DFT results

MACE-MPA-0+D3(BJ) (machine-learned potential) run on CdCl2-type CdBr2 [R-3m, #166], neutral cadmium vacancy (V_Cd), 36-atom cell, Br-rich finished: defect formation energy = -0.4 eV
PBE run on CrI2Cl, two-dimensional crystal finished: largest spin moment on one atom = 2.976 μB